First-principles data

compound & space group & functional & average volume per atom [A^3/atom] \\
\hline
ZnSi2O5 & Cmme & r2SCAN+rVV10 & 14.6 \\